## Ni at the Σ7 (0001) twist boundary in hexagonal close-packed Ru, solute swapped for a Ru atom 3.2 Å from the plane of the boundary, one per 1.33 nm² of boundary area
r2SCAN results
remark: this method missed its lab check
energy of the segregated solute minus that of the solute on a substitutional site in bulk Ru: 0.03 eV